When 3R-AgInO2 is calculated with SevenNet-l3i5 (machine-learned potential), the E_form is -1.06 eV/atom.